Computed values

formula, space group, system, functional, isotropic ¹³C hyperfine coupling a [MHz], axial ¹³C hyperfine coupling b (A∥ = a + 2b) [MHz], net spin on the atom (in its Voronoi cell) [electrons], net s spin on the atom (in its PAW sphere) [electrons], net p spin on the atom (in its PAW sphere) [electrons]
C, Fd-3m, "Mn on C's site, charge 0, spin 1/2, about D2d symmetry, nucleus: C with 3 C at 1.51 Å and 1 Mn at 1.76 Å, 1.76 Å from the atom with the most spin, mean of 4 alike", HSE, -24.9, -1.75, -0.032, -0.004, -0.033
4H-silicon carbide, -, "P_C–Mg_Si pair, 4H polytype, charge +2, spin 3/2, on the quasi-cubic site of C and the quasi-cubic site of Si, about C3v symmetry, nucleus: C with 4 Si at 1.93 to 1.97 Å and 1 Mg at 2.36 Å, 3.15 Å from the atom with the most spin", HSE, 9.62, -0.62, 0.058, 0.005, 0.035